Compound & System & Method & Remark & Result \\
\hline
Ge-O bond cleavage in GeH₃-OH by HF in aqueous solution & 3 further explicit waters, etchant at 1 mol/L, associative path & ωB97M-V/SMD//B3LYP-D4 & this method missed its lab check; the change with temperature is unreliable & effective activation Gibbs energy at 80 °C (maximum rise above the lowest preceding minimum, reactants included) 74.6 kJ mol⁻¹; log10 of the pseudo-first-order Eyring rate constant per bond in s⁻¹ at 80 °C and 1 mol/L etchant 1.8 \\
H₃O⁺-assisted cleavage of the Ga–O bond by HF in water for the Ga(OH)₂(H₂O)-OGa(OH)₂(H₂O) cluster model of Ga₂O₃ & 3 further explicit waters, etchant at 1 mol/L, its parts already together, a path on which the metal first binds the new group & ωB97M-V/SMD//B3LYP-D4 & this method missed its lab check; the change with temperature is unreliable; the metal has fewer neighbors than in many solids, so may react far more easily than its film; the metal may hold too few waters; ωB97M-V's barriers on metals are below measured ones; forms with a further bridge, which can be much lower, were left out & effective activation Gibbs energy at 80 °C (maximum rise above the lowest preceding minimum, reactants included) 51.8 kJ mol⁻¹; log₁₀(k_TST/s⁻¹) per bond (80 °C, [preassociated etchant] = 1 M) 5.2 \\
the aqueous cleavage of the Si-O bond of Si(OH)3-OAs(OH)2 (a cluster model of arsenic-doped oxide) by OH⁻ & 3 further explicit waters, etchant at 1 mol/L, associative path & ωB97M-V/SMD//B3LYP-D4 & this method missed its lab check; the change with temperature is unreliable & effective activation Gibbs energy at 80 °C (maximum rise above the lowest preceding minimum, reactants included) 41.9 kJ mol⁻¹; log10 of the pseudo-first-order Eyring rate constant per bond in s⁻¹ at 80 °C and 1 mol/L etchant 6.7 \\
the aqueous oxidation of the Ge-Si bond of Ge(GeH3)2(OH)-SiH3 (a cluster model of SiGe) by peracetic acid & 3 further explicit waters, etchant at 1 mol/L, multistep oxidation & ωB97M-V/SMD//B3LYP-D4 & this method missed its lab check; the change with temperature is unreliable; the vibrations don't confirm a saddle; ωB97M-V's barriers for Ge and SiGe are far above those from measured etch rates & effective activation Gibbs energy at 80 °C (maximum rise above the lowest preceding minimum, reactants included) 84.0 kJ mol⁻¹; log10 of the pseudo-first-order Eyring rate constant per bond in s⁻¹ at 80 °C and 1 mol/L etchant 0.4 \\
the aqueous cleavage of the Si-O bond of Si(OSiH3)(OH)2-OSiH3 (a cluster model of SiO2) by water (helped by acetic acid) & 3 further explicit waters, etchant at 1 mol/L, associative path & ωB97M-V/SMD//B3LYP-D4 & this method missed its lab check; the change with temperature is unreliable & effective activation Gibbs energy at 80 °C (maximum rise above the lowest preceding minimum, reactants included) 92.5 kJ mol⁻¹; log10 of the pseudo-first-order Eyring rate constant per bond in s⁻¹ at 80 °C and 1 mol/L etchant -0.8 \\
Si–O cleavage reaction Si(CH₃)(OH)₂–OSiH₃ + F⁻ + NH₄⁺ in water (cluster model of low-k OSG) & 3 further explicit waters, etchant at 1 mol/L, its parts already together, associative path & ωB97M-V/SMD//B3LYP-D4 & this method missed its lab check; the change with temperature is unreliable & effective activation Gibbs energy at 80 °C (maximum rise above the lowest preceding minimum, reactants included) 75.9 kJ mol⁻¹; log₁₀(k_TST/s⁻¹) per bond (80 °C, [preassociated etchant] = 1 M) 1.6 \\
Si-Ge bond breaking by OH⁻(aq) in SiGe modeled as a SiH₂(OH)-Ge(SiH₃)₃ cluster & 3 further explicit waters, etchant at 1 mol/L, direct path with no adduct & ωB97M-V/SMD//B3LYP-D4 & this method missed its lab check; the change with temperature is unreliable; ωB97M-V's barriers for Ge and SiGe are far above those from measured etch rates & effective activation Gibbs energy at 80 °C (maximum rise above the lowest preceding minimum, reactants included) 63.1 kJ mol⁻¹; log10 of the pseudo-first-order Eyring rate constant per bond in s⁻¹ at 80 °C and 1 mol/L etchant 3.5 \\
aqueous cleavage of the Si-H bond of Si(SiH3)(PH2)(OH)-H (a cluster model of silicon with phosphorus) by OH⁻ & 3 further explicit waters, etchant at 1 mol/L, associative path & ωB97M-V/SMD//B3LYP-D4 & this method missed its lab check; the change with temperature is unreliable & effective activation Gibbs energy at 80 °C (maximum rise above the lowest preceding minimum, reactants included) 54.9 kJ mol⁻¹; log10 of the pseudo-first-order Eyring rate constant per bond in s⁻¹ at 80 °C and 1 mol/L etchant 4.7 \\